Compound	Symmetry	System	Method	Remark	Result
Na2Cu4S3	C2/m	+2.4% biaxial strain in the (010) plane	r2SCAN meta-GGA	-	longest Cu–neighbour distance in the first coordination sphere 2.781 Å; (010) out-of-plane strain -1.377 %
orthorhombic tantalum titanium silicide (TaTiSi4)	Amm2, orthorhombic	-	PET-OMat-S (machine-learned potential)	-	mean atomic volume 14.7 Å³/atom
orthorhombic SnZnPAs	Pmm2, orthorhombic	-	rev-vdW-DF2	-	mean atomic volume 24.9 Å³/atom
calcium tin oxide (CaSn3O4)	-	freestanding sheet, fixed PbSn3O4 cell	GGA-PBE	-	average nearest-neighbor distance 2.193 Å; distance between the outermost atomic planes 2.294 Å; average nearest-neighbor distance at the 4-coordinate Ca site 2.222 Å
orthorhombic SnHfSrPbO6	Pmmm, orthorhombic	-	MACE-MPA-0 (machine-learned potential)	without LO-TO splitting	highest optical phonon frequency at Γ 763 cm⁻¹
quartz (silicon dioxide)	P3221, trigonal	10 GPa	PBE+D3(BJ)	doubtful	hole eff. mass (directional harmonic avg.) 3.776 m_0
trigonal intermetallic NiInSn	P3m1, trigonal	-	DFT-LDA	-	calculated E_gap 0.00 eV
monoclinic yttrium gallium aluminum nitride (YGaAlN3)	P21, monoclinic	uniaxial strain ∥ [010]: +2.4%, transverse dimensions constant	GGA-PBE	-	average nearest-neighbor distance 1.985 Å; minimum first-shell distance around N 1.905 Å; longest N–neighbour distance in the first coordination sphere 2.032 Å
L10 iron platinum	P4/mmm, tetragonal	-	r2SCAN meta-GGA	without LO-TO splitting	highest optical phonon frequency at Γ 240 cm⁻¹
monoclinic Ge4S2SeTe	Pm, monoclinic	uniaxially strained by -1% along [100]	DFT-LDA	-	calculated E_gap 0.58 eV
tetragonal GeSb2S4	I-4m2, tetragonal	-	GGA-PBEsol	-	ΔE_f -0.21 eV atom⁻¹
monoclinic Pd3PtGe2Si2	Pm, monoclinic	4 GPa	DFT-LDA	-	DOS within ~0.2 eV of E_F 0.242 states/eV per atom